DFT results

Compound & Symmetry & System & Theory & Remark & Result \\
\hline
rhombohedral Sc$_{4}$RhPd$_{2}$Ga intermetallic & R$\bar{3}$m & point defect $\mathrm{Ag_{Pd}}$, 1 in 8 & HSE06 & - & mean density of states in a window of roughly ±0.4 eV centred on E$_{F}$ 0.428 states/eV per atom \\
monoclinic calcium palladium fluoride (CaPdF$_{5}$) & C2/c & point defect $\mathrm{O_{F}}$ (site 1 of 3), 10% O & r2SCAN & - & calculated maximum gap around the Fermi energy 3.059 eV; calculated energy gap between occupied and unoccupied states 0.762 eV \\
triclinic lanthanum gold arsenide (LaAu$_{3}$As$_{2}$) & P$\bar{1}$ & (010) surface plane, 14.1 Å film & HSEsol & doubtful & work function Φ 4.45 eV \\
trigonal Mg$_{2}$Y$_{3}$In intermetallic & P$\bar{3}$m1 & point defect $\mathrm{Cd_{In}}$, 25% Cd & r2SCAN & - & mean density of states in a window of roughly ±0.4 eV centred on E$_{F}$ 0.803 states/eV per atom \\
monoclinic Na$_{2}$In$_{2}$SiS$_{6}$ & Cc & point defect $\mathrm{V_{Na}}^{×}$ (5-fold site), 44-atom cell & HSE06 & - & mean outward relaxation of the nearest neighbours around the defect 0.038 Å; maximum displacement of a host atom from its unrelaxed position 1.644 Å \\
MnB4 & - & (010) film, about 11 Å thick & r2SCAN & - & spin polarization near the Fermi level 7.72 %; maximum local spin moment 1.762 μ_B \\
orthorhombic barium strontium rhodium oxide (BaSr$_{2}$RhO$_{5}$) & Immm & (010) surface plane, 5.9 Å film & rVV10+SOC & doubtful: it includes the strain energy of another functional's geometry & γ$_{surf}$ 1.56 J/m^2 \\
marcasite-type nickel diselenide & Pnnm & - & PBEsol & - & mean density of states in a window of roughly ±0.2 eV centred on E$_{F}$ 0.591 states/eV per atom \\
cubic tantalum manganese silicide (TaMn$_{2}$Si) & Fm$\bar{3}$m & - & r2SCAN & - & mean density of states in a window of roughly ±0.4 eV centred on E$_{F}$ 0.624 states/eV per atom; spin polarization near the Fermi level -88.55 %; maximum local spin moment 0.656 μ_B \\
Hf3ZrO8 & I-42m & neutral O vacancy (next to 1 Hf and 1 Zr), 24-atom cell & HSE06 & - & calculated maximum gap around the Fermi energy 3.240 eV; calculated energy gap between occupied and unoccupied states 2.098 eV \\
Au$_{2}$Cu intermetallic & - & slab model of the (001) surface, about 11 Å thick, with Zn for the outermost Au & r2SCAN & - & work function Φ 3.71 eV \\
Ti2Ge & P31m & Al substituting for Ge (site 1 of 2), 1 in 9 & PBEsol & - & mean density of states in a window of roughly ±0.4 eV centred on E$_{F}$ 0.777 states/eV per atom \\
orthorhombic tungsten titanium oxide (WTiO$_{4}$) & P2$_{1}$2$_{1}$2 & (010) surface plane, 9.9 Å film & HSE06 & - & ionization potential (IP) 5.64 eV \\
tetragonal neptunium copper germanide (NpCu$_{2}$Ge$_{2}$) & I4/mmm & point defect $\mathrm{Ag_{Cu}}$, 1 in 10 & r2SCAN & - & net magnetic moment of the simulation cell (spin only) 19.48 μ_B; maximum local spin moment 3.820 μ_B \\
orthorhombic dicopper tin trisulfide & Fdd2 & (010) surface plane, 17.1 Å film & PBEsol+D3(BJ) & - & conduction band minimum below the vacuum level 4.89 eV \\
monoclinic InB$_{4}$Sb$_{5}$ & Cm & point defect $\mathrm{Ge_{B}}$ (site 2 of 2), 1 in 12 & rMGGAC & - & mean density of states in a window of roughly ±0.4 eV centred on E$_{F}$ 0.139 states/eV per atom \\